Computed values

Q: What does DFT-PBEsol give for Cd2Zn6S7Se in P3m1 (-0.8% biaxial strain in the (0001) plane)?
A: The strain-induced change in total energy is 1.337 meV per atom.